{"compound": "CuZr4C2N", "space_group": "R-3m", "method": "r²SCAN", "average volume per atom [A^3/atom]": 14.2}
{"compound": "Hf4Sb2AsP", "system": "(11-20) film, about 8 Å thick", "method": "r²SCAN", "density of states within about 0.2 eV of the Fermi energy [states/eV per atom]": 0.556}
{"compound": "Al4PtCo2Ru", "space_group": "R-3m", "system": "neutral Ru-on-Pt antisite defect, 32-atom supercell", "method": "optB88-vdW", "density of states within about 0.4 eV of the Fermi energy [states/eV per atom]": 0.323}
{"compound": "In5AgAu3", "space_group": "I-4m2", "method": "PBEsol", "remark": "without LO-TO splitting", "highest phonon wavenumber at q = 0 (without LO–TO splitting) [cm-1]": 157}
{"compound": "MgSrGe", "space_group": "Pnma", "method": "HISS", "calculated band-gap energy [eV]": 0.53}
{"compound": "Mo5Ge3C", "space_group": "P63/mcm", "system": "B substituting for C, 1 in 4", "method": "HSE06", "density of states within about 0.4 eV of the Fermi energy [states/eV per atom]": 0.508}
{"compound": "Ga3PdCa3Ge2", "space_group": "P31m", "system": "neutral Pd-on-Ge antisite defect, pure-element reservoirs, 54-atom supercell", "method": "r²SCAN+D3(BJ)-ATM", "remark": "doubtful: it includes the strain energy of another functional's geometry", "energy of formation [eV]": -0.20}
{"compound": "(101) RhTa surface", "space_group": "P4/mmm", "system": "13.7 Å slab", "method": "MVS", "density of states within about 0.2 eV of the Fermi energy [states/eV per atom]": 0.639}
{"compound": "(11-20) Co2VSi3 surface", "space_group": "R3m", "system": "5.6 Å slab", "method": "r²SCAN", "density of states within about 0.2 eV of the Fermi energy [states/eV per atom]": 0.687}
{"compound": "RhPd5", "space_group": "P4/mmm", "system": "(101) surface, 10.6 Å film", "method": "r²SCAN+SOC", "remark": "doubtful", "density of states within about 0.2 eV of the Fermi energy [states/eV per atom]": 1.935}
{"compound": "Sc2Co2Zn", "space_group": "Immm", "system": "(100) surface, 7.9 Å film", "method": "r²SCAN+rVV10", "density of states within about 0.2 eV of the Fermi energy [states/eV per atom]": 0.776}
{"compound": "VMgO2", "space_group": "I4_1/amd", "method": "HSE06", "calculated widest band gap in the vicinity of the Fermi level [eV]": 2.761, "calculated energy of the lowest unoccupied state relative to the highest occupied state [eV]": 2.761, "largest local spin magnetic moment μ_spin [Bohr magnetons]": 2.358}
{"compound": "(010) YSbS3 surface", "space_group": "P2_1/m", "system": "8.1 Å slab", "method": "r²SCAN", "calculated minimum direct energy gap [eV]": 1.892}
{"compound": "(11-20) PtBaTe surface", "space_group": "P6_3/mmc", "system": "4.6 Å slab", "method": "HSE06", "calculated band-gap energy [eV]": 0.67}
{"compound": "UPdGa", "space_group": "P-62m", "system": "Zn substituting for Pd (next to 6 Ga and 3 U), 11.1% Zn", "method": "LDA", "density of states within about 0.4 eV of the Fermi energy [states/eV per atom]": 2.018, "spin polarization around the Fermi energy [%]": 66.30, "cell spin magnetic moment [Bohr magnetons]": 19.51, "largest local spin magnetic moment μ_spin [Bohr magnetons]": 1.921}
{"compound": "Zn2Cd4Se5Te", "space_group": "P3m1", "system": "Br atom occupying a Se lattice site (site 2 of 5), 1/15 substitution", "method": "r²SCAN", "calculated energy of the lowest unoccupied state relative to the highest occupied state [eV]": 0.000}
{"compound": "InCd3ScO6", "space_group": "R3m", "system": "neutral vacant Sc site, 44-atom supercell", "method": "r²SCAN", "cell spin magnetic moment [Bohr magnetons]": 3, "largest local spin magnetic moment μ_spin [Bohr magnetons]": 0.312}
{"compound": "(100) wurtzite-derived Mg2SbN3 surface", "system": "5.1 Å slab", "method": "SevenNet-0 (machine-learned potential)", "surface energy per unit area [J m⁻²]": 1.22}
{"compound": "Al2InN2As", "space_group": "Cm", "system": "P atom occupying a N lattice site (site 1 of 4), 1/12 substitution", "method": "r²SCAN", "substitution energy [eV]": 0.55}
{"compound": "MoTaN", "space_group": "P4/nmm", "system": "Ni atom occupying a Mo lattice site, 1/8 substitution", "method": "MS-PBEl", "density of states within about 0.4 eV of the Fermi energy [states/eV per atom]": 0.408}
{"compound": "MgHfBi", "system": "(100) film, about 11 Å thick ({110} on the underlying tetragonal axes), with Al for the outermost Mg", "method": "r²SCAN", "work function Φ [eV]": 4.16}
{"compound": "Zn2MgS2Se", "space_group": "Imm2", "method": "LDA", "remark": "doubtful: it includes the strain energy of another functional's geometry", "ΔHf [eV atom⁻¹]": -0.98}
{"compound": "(100) ZrPdAs2 surface", "space_group": "P4/nmm", "system": "5.8 Å slab", "method": "r²SCAN", "surface energy per unit area [J m⁻²]": 1.31}
{"compound": "BaTa2O6", "space_group": "P-31m", "system": "Ru substituting for Ta, 25% Ru", "method": "vdW-DF2", "remark": "doubtful", "calculated widest band gap in the vicinity of the Fermi level [eV]": 1.165, "measured": "undoped BaTa2O6 (orthorhombic): band gap = 4.1 eV"}
{"compound": "SnZr4C2Sb", "space_group": "P-6m2", "system": "neutral vacant Zr site (site 1 of 2), 32-atom supercell", "method": "HSE06", "density of states within about 0.4 eV of the Fermi energy [states/eV per atom]": 0.326}
{"compound": "InSbSe3", "space_group": "P3m1", "system": "sheet, 3 layers", "method": "LDA", "remark": "doubtful", "electron affinity χ [eV]": 4.49}
{"compound": "Cu2ZrSSeTe", "space_group": "P-1", "system": "neutral Se-on-Cu antisite (next to 1 Cu, 2 S, 2 Se and 2 Zr), 24-atom cell", "method": "r²SCAN+rVV10", "remark": "doubtful: the moment doesn't fit the electron count, so bands are partly filled on this k-mesh", "cell spin magnetic moment [Bohr magnetons]": 0.708, "largest local spin magnetic moment μ_spin [Bohr magnetons]": 0.250}
{"compound": "SnSi2O6", "space_group": "C222", "method": "rigid-ion Morse (force field)", "average volume per atom [A^3/atom]": 16.8}
{"compound": "(111) fcc cobalt surface", "system": "10.0 Å slab", "method": "PBEsol", "work function Φ [eV]": 5.17, "measured": "Co (fcc, Fm-3m): work function = 5 eV"}
{"compound": "LaCoNi", "space_group": "P-6m2", "system": "neutral Co interstitial, 24-atom cell", "method": "r²SCAN", "remark": "doubtful: the average over energy may be far from the value at the Fermi level itself, and can even change the other way", "density of states within about 0.4 eV of the Fermi energy [states/eV per atom]": 0.810}
{"compound": "TaCu2LiSe3S", "space_group": "Cm", "method": "WC", "electron band mass [mₑ]": 0.99}
{"compound": "InIrO4", "space_group": "P2/c", "system": "neutral In-on-Ir antisite defect, 24-atom supercell", "method": "r²SCAN", "mean radial displacement of the defect's first coordination shell (positive outward) [Å]": 0.162, "largest displacement of a host atom [Å]": 0.241}